Simulation summary

NbVO$_{5}$ in #9, substitutional N impurity at the O site (N$_{\mathrm{O}}$) (site 5 of 5), 10% N-doped by PBE → total spin moment per cell 1 μ_B
BiSb$_{3}$Se$_{3}$Te$_{3}$ in #8, neutral Sb on the Se site (Sb$_{\mathrm{Se}}$) (next to 3 Sb), 30 atoms/cell by r2SCAN+D4 (remark: doubtful) → total spin moment per cell 0.287 μ_B, highest spin magnetic moment among all atomic sites 0.027 μ_B
K4I3Cl in Pm-3m, neutral K vacancy (next to 2 Cl and 4 I), 32-atom cell by PBE (remark: doubtful: the moment doesn't fit the electron count, so bands are partly filled on this k-mesh) → total spin moment per cell 0.631 μ_B, highest spin magnetic moment among all atomic sites 0.053 μ_B
GeSi$_{2}$N$_{4}$ in #11, substitutional C impurity at the N site (C$_{\mathrm{N}}$) (site 2 of 4), 12.5% C-doped by optB86b-vdW → total spin moment per cell 1 μ_B, highest spin magnetic moment among all atomic sites 0.345 μ_B
WMoSe$_{3}$Te in #156, neutral missing W atom (v$_{\mathrm{W}}$), 24 atoms/cell by PBEsol → total spin moment per cell 0.000 μ_B, highest spin magnetic moment among all atomic sites 0.000 μ_B
tetragonal SrTiO$_{3}$, neutral Ti on the Sr site (Ti$_{\mathrm{Sr}}$), 40 atoms/cell by PBE (remark: doubtful: the moment doesn't fit the electron count, so bands are partly filled on this k-mesh) → total spin moment per cell 0.575 μ_B, highest spin magnetic moment among all atomic sites 1.005 μ_B
InAlN2 in P3m1, Fe substituting for Al, under +1.6% of biaxial strain in the (0001) plane (on the ordered crystal's own axes), 1 in 9 by PW91 → total spin moment per cell 5 μ_B, highest spin magnetic moment among all atomic sites 3.868 μ_B
zinc-blende ZnS, substitutional Cu impurity at the Zn site (Cu$_{\mathrm{Zn}}$), 25% Cu-doped by PBE+D3(BJ) (remark: doubtful) → total spin moment per cell 0.308 μ_B, highest spin magnetic moment among all atomic sites 0.118 μ_B